Computed values

amorphous In-Ga oxide (In:Ga = 1:2), O atom (bonded to 1 In and 2 Ga at 1.83 to 2.28 Å), defect-free, quenched sample 2 by LAK on r²SCAN geometries (remark: such values missed their lab check; a learned potential made the glass) → electric quadrupole coupling constant C_Q of the O-17 nucleus -4.93 MHz
CH4 adsorbate on (021)-oriented C49 TiSi2 terminated by its Si plane (lattice constants a < c < b) by r²SCAN+rVV10//rev-vdW-DF2 (remark: the same calculation in rev-vdW-DF2 missed its lab check) → energy of adsorption (negative = exothermic) -0.12 eV
clean Ru(0001) surface, reaction Ru(chd)(CO)3 → C9H7O3Ru* + H* (by C-H scission; Ru(chd)(CO)3 = tricarbonyl(1,3-cyclohexadiene)ruthenium) at a full inhibitor layer of butanethiol (bound by BuSH → C4H9S* + ½ H2; 5.7 per nm²), slab cell with a surface area of 1.57 nm² by rev-vdW-DF2//r²SCAN+rVV10 (remark: not checked against measurements; from a constrained structure, not a true saddle) → ΔE‡ relative to the separated reactants 5.66 eV, reaction barrier from the adsorbed state 6.05 eV, change in transition-state energy on inhibition, inhibited minus uninhibited, most favourable site on each surface 8.06 eV
Y adatom on a free-standing 1H-TaS2 monolayer containing a single top-layer S vacancy, adsorption geometry, approach from the underside by rev-vdW-DF2 (remark: the same calculation in r2SCAN+rVV10 missed its lab check) → z − z_mid, with z_mid the mid-plane of the sheet -2.92 angstrom